Calculations on the gas-phase reaction Mo(CO)3 → Mo(CO)2 + CO with ωB97M-V//PBE0-D3(BJ) (remark: this method missed its lab check) yield a ΔH_diss(298 K) of the bond of 231.1 kJ mol⁻¹, a Gibbs free energy change of the reaction at 298 K and 1 bar of 181 kJ mol⁻¹, a Gibbs free energy change of the reaction at 500 K and 1 bar of 145 kJ mol⁻¹ and a Gibbs free energy change of the reaction at 700 K and 1 bar of 110 kJ mol⁻¹. With ωB97M-V//PBE0-D3(BJ), we obtain for the gas-phase reaction In(NMe2)2 → In(NMe2) + NMe2 (remark: not checked against measurements) a ΔH_diss(298 K) of the bond of 59.1 kJ mol⁻¹, a Gibbs free energy change of the reaction at 298 K and 1 bar of 10 kJ mol⁻¹, a Gibbs free energy change of the reaction at 500 K and 1 bar of -25 kJ mol⁻¹ and a Gibbs free energy change of the reaction at 700 K and 1 bar of -59 kJ mol⁻¹. Calculations on the gas-phase reaction YCp3(OH2) → YCp3 + H2O with PBE0-D3(BJ) (remark: not checked against measurements) yield a ΔH_diss(298 K) of the bond of 47.1 kJ mol⁻¹ and a reaction entropy at 298 K and 1 bar of 118 J/(mol K). With ωB97M-V//PBE0-D3(BJ), we obtain for the gas-phase reaction AlCl2(NEt2) → AlCl(NEt2) + Cl (remark: not checked against measurements) a ΔH_diss(298 K) of the bond of 506.1 kJ mol⁻¹, a Gibbs free energy change of the reaction at 298 K and 1 bar of 464 kJ mol⁻¹, a Gibbs free energy change of the reaction at 500 K and 1 bar of 434 kJ mol⁻¹ and a Gibbs free energy change of the reaction at 700 K and 1 bar of 404 kJ mol⁻¹. With CCSD(T)//PBE0-D3(BJ), we obtain for the gas-phase reaction Ti(NMe2)3(SMe) → Ti(NMe2)3 + SMe (remark: not checked against measurements) a ΔH_diss(298 K) of the bond of 343.3 kJ mol⁻¹. With CCSD(T)//PBE0-D3(BJ), we obtain for the gas-phase reaction TaF2(OH)3 → TaF(OH)3 + F a ΔH_diss(298 K) of the bond of 599.0 kJ mol⁻¹. With PBE0-D3(BJ), we obtain for the gas-phase reaction Si(nBu)F3 → SiF3 + nBu a ΔH_diss(298 K) of the bond of 395.2 kJ mol⁻¹ and a reaction entropy at 298 K and 1 bar of 193 J/(mol K). With ωB97M(2)//PBE0-D3(BJ), we obtain for the gas-phase reaction Al(iPrCp)3 → Al(iPrCp)2 + iPrCp (remark: not checked against measurements) a ΔH_diss(298 K) of the bond of 276.7 kJ mol⁻¹. With ωB97M-V//PBE0-D3(BJ), we obtain for the gas-phase reaction Sc(acnac)3 → Sc(acnac)2 + acnac (acnac: 4-methylamino-3-penten-2-onato) (remark: not checked against measurements; the functionals disagree widely) a ΔH_diss(298 K) of the bond of 472.5 kJ mol⁻¹, a Gibbs free energy change of the reaction at 298 K and 1 bar of 404 kJ mol⁻¹, a Gibbs free energy change of the reaction at 500 K and 1 bar of 356 kJ mol⁻¹ and a Gibbs free energy change of the reaction at 700 K and 1 bar of 309 kJ mol⁻¹. With ωB97M(2)//PBE0-D3(BJ), we obtain for the gas-phase reaction PH2(NEtMe) → PH2 + NEtMe (remark: not checked against measurements) a ΔH_diss(298 K) of the bond of 282.2 kJ mol⁻¹. With ωB97M-V//PBE0-D3(BJ), we obtain for the gas-phase reaction Si(NHtBu)(NMe2)3 → Si(NMe2)3 + NHtBu (remark: not checked against measurements) a ΔH_diss(298 K) of the bond of 448.7 kJ mol⁻¹, a Gibbs free energy change of the reaction at 298 K and 1 bar of 381 kJ mol⁻¹, a Gibbs free energy change of the reaction at 500 K and 1 bar of 335 kJ mol⁻¹ and a Gibbs free energy change of the reaction at 700 K and 1 bar of 289 kJ mol⁻¹. With ωB97M-V//PBE0-D3(BJ), we obtain for the gas-phase reaction ScCl2 → ScCl + Cl (remark: not checked against measurements; spin-contaminated; a ground state's spin is unsure) a ΔH_diss(298 K) of the bond of 488.4 kJ mol⁻¹, a Gibbs free energy change of the reaction at 298 K and 1 bar of 459 kJ mol⁻¹, a Gibbs free energy change of the reaction at 500 K and 1 bar of 437 kJ mol⁻¹ and a Gibbs free energy change of the reaction at 700 K and 1 bar of 416 kJ mol⁻¹. Calculations on the gas-phase reaction Zr(vinyl)(OMe)3 → Zr(OMe)3 + vinyl with ωB97M-V//PBE0-D3(BJ) (remark: not checked against measurements) yield a ΔH_diss(298 K) of the bond of 334.1 kJ mol⁻¹, a Gibbs free energy change of the reaction at 298 K and 1 bar of 281 kJ mol⁻¹, a Gibbs free energy change of the reaction at 500 K and 1 bar of 243 kJ mol⁻¹ and a Gibbs free energy change of the reaction at 700 K and 1 bar of 205 kJ mol⁻¹. Calculations on the gas-phase reaction ZnEt2(OMe2) → ZnEt2 + Me2O with ωB97M-V//PBE0-D3(BJ) (remark: not checked against measurements; a ligand is only loosely held) yield a ΔH_diss(298 K) of the bond of 28.2 kJ mol⁻¹, a Gibbs free energy change of the reaction at 298 K and 1 bar of -18 kJ mol⁻¹, a Gibbs free energy change of the reaction at 500 K and 1 bar of -51 kJ mol⁻¹ and a Gibbs free energy change of the reaction at 700 K and 1 bar of -84 kJ mol⁻¹. With CCSD(T)//PBE0-D3(BJ), we obtain for the gas-phase reaction BMe2Br → BMe2 + Br (remark: not checked against measurements) a ΔH_diss(298 K) of the bond of 444.2 kJ mol⁻¹. Calculations on the gas-phase reaction GeMe3(NEtMe) → GeMe2(NEtMe) + Me with r²SCAN-D4//PBE0-D3(BJ) yield a ΔH_diss(298 K) of the bond of 290.3 kJ mol⁻¹. With ωB97M-V//PBE0-D3(BJ), we obtain for the gas-phase reaction AlH3(thf) → AlH3 + THF (thf: tetrahydrofuran) (remark: this method missed its lab check) a ΔH_diss(298 K) of the bond of 104.4 kJ mol⁻¹, a Gibbs free energy change of the reaction at 298 K and 1 bar of 62 kJ mol⁻¹, a Gibbs free energy change of the reaction at 500 K and 1 bar of 33 kJ mol⁻¹ and a Gibbs free energy change of the reaction at 700 K and 1 bar of 4 kJ mol⁻¹. Calculations on the gas-phase reaction SnCl3(NMe2) → SnCl2(NMe2) + Cl with r²SCAN-D4//PBE0-D3(BJ) yield a ΔH_diss(298 K) of the bond of 307.8 kJ mol⁻¹. Calculations on the gas-phase reaction LaCp3(NH3) → LaCp3 + NH3 with PBE0-D3(BJ) (remark: not checked against measurements) yield a ΔH_diss(298 K) of the bond of 73.8 kJ mol⁻¹ and a reaction entropy at 298 K and 1 bar of 132 J/(mol K). With ωB97M-V//PBE0-D3(BJ), we obtain for the gas-phase reaction ScCp2(SiMe3) → ScCp2 + SiMe3 (remark: not checked against measurements) a ΔH_diss(298 K) of the bond of 221.8 kJ mol⁻¹, a Gibbs free energy change of the reaction at 298 K and 1 bar of 165 kJ mol⁻¹, a Gibbs free energy change of the reaction at 500 K and 1 bar of 126 kJ mol⁻¹ and a Gibbs free energy change of the reaction at 700 K and 1 bar of 87 kJ mol⁻¹. With CCSD(T)//PBE0-D3(BJ), we obtain for the gas-phase reaction SnMe3(OEt) → SnMe2(OEt) + Me a ΔH_diss(298 K) of the bond of 290.0 kJ mol⁻¹. With r²SCAN-D4//PBE0-D3(BJ), we obtain for the gas-phase reaction BMe2(NSi2H6) → BMe2 + NSi2H6 (NSi2H6: disilylamido) (remark: not checked against measurements) a ΔH_diss(298 K) of the bond of 524.0 kJ mol⁻¹. Calculations on the gas-phase reaction MoCl5(OH) → MoCl5 + OH with CCSD(T)//PBE0-D3(BJ) (remark: not checked against measurements) yield a ΔH_diss(298 K) of the bond of 190.4 kJ mol⁻¹. Calculations on the gas-phase reaction ZnMe(NEt2) → Zn(NEt2) + Me with ωB97M-V//PBE0-D3(BJ) (remark: this method missed its lab check) yield a ΔH_diss(298 K) of the bond of 324.4 kJ mol⁻¹, a Gibbs free energy change of the reaction at 298 K and 1 bar of 279 kJ mol⁻¹, a Gibbs free energy change of the reaction at 500 K and 1 bar of 246 kJ mol⁻¹ and a Gibbs free energy change of the reaction at 700 K and 1 bar of 213 kJ mol⁻¹. With ωB97M-V//PBE0-D3(BJ), we obtain for the gas-phase reaction Ba(acnac)2 → Ba(acnac) + acnac (acnac: 4-methylamino-3-penten-2-onato) (remark: not checked against measurements) a ΔH_diss(298 K) of the bond of 430.2 kJ mol⁻¹, a Gibbs free energy change of the reaction at 298 K and 1 bar of 371 kJ mol⁻¹, a Gibbs free energy change of the reaction at 500 K and 1 bar of 328 kJ mol⁻¹ and a Gibbs free energy change of the reaction at 700 K and 1 bar of 286 kJ mol⁻¹. Calculations on the gas-phase reaction AsMe2(NH2) → AsMe2 + NH2 with ωB97M(2)//PBE0-D3(BJ) (remark: not checked against measurements) yield a ΔH_diss(298 K) of the bond of 297.2 kJ mol⁻¹. Calculations on the gas-phase reaction PbEt → Pb + Et with ωB97M(2)//PBE0-D3(BJ) (remark: spin-orbit coupling is treated only roughly) yield a ΔH_diss(298 K) of the bond of 125.6 kJ mol⁻¹. With ωB97M-V//PBE0-D3(BJ) in PySCF, we obtain for the gas-phase reaction HfCl4(NCMe) → HfCl4 + MeCN (NCMe: acetonitrile) (remark: not checked against measurements) a ΔH_diss(298 K) of the bond of 71.1 kJ mol⁻¹. Calculations on the gas-phase reaction ZrCl4 → ZrCl3 + Cl with ωB97M-V//PBE0-D3(BJ) (remark: not checked against measurements) yield a ΔH_diss(298 K) of the bond of 473.1 kJ mol⁻¹, a Gibbs free energy change of the reaction at 298 K and 1 bar of 430 kJ mol⁻¹, a Gibbs free energy change of the reaction at 500 K and 1 bar of 401 kJ mol⁻¹ and a Gibbs free energy change of the reaction at 700 K and 1 bar of 372 kJ mol⁻¹. With ωB97M-V//PBE0-D3(BJ), we obtain for the gas-phase reaction HfCl(OiPr)3 → HfCl(OiPr)2 + OiPr (remark: not checked against measurements) a ΔH_diss(298 K) of the bond of 505.3 kJ mol⁻¹, a Gibbs free energy change of the reaction at 298 K and 1 bar of 449 kJ mol⁻¹, a Gibbs free energy change of the reaction at 500 K and 1 bar of 407 kJ mol⁻¹ and a Gibbs free energy change of the reaction at 700 K and 1 bar of 366 kJ mol⁻¹. With ωB97M(2)//PBE0-D3(BJ), we obtain for the gas-phase reaction SnMe3Ph → SnMe3 + Ph (remark: not checked against measurements) a ΔH_diss(298 K) of the bond of 341.8 kJ mol⁻¹. With PBE0-D3(BJ), we obtain for the gas-phase reaction Mo(NEt2)6 → Mo(NEt2)5 + NEt2 (remark: not checked against measurements; a species has a lower, rearranged form) a ΔH_diss(298 K) of the bond of 92.7 kJ mol⁻¹ and a reaction entropy at 298 K and 1 bar of 254 J/(mol K).